Simulation summary

With PBE, we obtain for the neutral Y self-interstitial in LaYTa2O8 (P2) (24-atom cell) (remark: doubtful) a calculated gap between the highest occupied and lowest unoccupied levels of 0.228 eV.

With HSE06@PBE, we obtain for the neutral F interstitial in α-quartz GeO2 (P3221) (27-atom cell) a calculated gap between the highest occupied and lowest unoccupied levels of 2.560 eV, a cell spin magnetic moment of 1 μB and a max. atomic spin moment m_s of 0.368 μB.

With PBE, we obtain for a neutral Ge vacancy (site 4 of 5) in Ge7Si (C2/m) (32-atom cell) a calculated gap between the highest occupied and lowest unoccupied levels of 0.000 eV.

Calculations on a neutral Ga vacancy (site 2 of 2) in GaAl2Sb3 (P3m1) (36-atom cell) with LDA yield a calculated gap between the highest occupied and lowest unoccupied levels of 0.000 eV.

With HSEsol, we obtain for S-site As (site 5 of 5) in Zn6S5Se (P3m1) (1 in 20) a calculated gap between the highest occupied and lowest unoccupied levels of 0.000 eV.

Calculations on Te-site Bi (site 2 of 3) in Mo4S3Se2Te3 (P3m1) (1 in 9) with PBE+D3(BJ) yield a calculated gap between the highest occupied and lowest unoccupied levels of 0.000 eV.

With PBEsol, we obtain for Cd-site In in NaCdP (P63mc) (1 in 8) (remark: doubtful: the moment doesn't fit the electron count, so bands are partly filled on this k-mesh) a calculated gap between the highest occupied and lowest unoccupied levels of 0.000 eV.

Calculations on B4AlSb5 (Cm) with PBE yield a calculated gap between the highest occupied and lowest unoccupied levels of 0.136 eV.